interstitial O near the interface of SiO2 with GaN of either polarity, 5.1 Å into the GaN from interface 2, the N face, (000-1), of GaN against SiO2, bonded to 4 Ga at charge +2, bonded to 3 Ga at charge -2
functional: TASK
remark: one site in one model; shallow levels aren't counted; includes a wider rearrangement of the stack; the defect moves or rebonds away from this site
stable charge state at the VBM of GaN: 2 e
stable charge state for the Fermi level at the GaN conduction band minimum: -2 e

substitutional As at the Si dangling-bond site (three N neighbours) near the interface between Si3N4 and the polar faces of GaN, 5.1 Å into the amorphous Si3N4 from interface 2, the N face, (000-1), of GaN against Si3N4
functional: DFT (r2SCAN)
remark: one site in one model; shallow levels aren't counted
stable charge state at the VBM of GaN: 0.00 e
stable charge state for the Fermi level at the GaN conduction band minimum: -1 e